Computed values

With DFT-LDA, we obtain for ordered Mg$_{0.5}$Cd$_{0.5}$ZnSiO$_4$ in C2 (remark: doubtful: it includes the strain energy of another functional's geometry) an energy of mixing from CdZnSiO4 and MgZnSiO4 in the I212121 structure of 12.13 meV/atom.